* Sr₄Cu₂Al₃ (C2/m), (010) surface plane, 8.0 Å thick: r²SCAN γ_surf 0.77 J/m^2
* Sc₃AsS (P2₁/m): PBEsol atomic volume 19.7 Å³/atom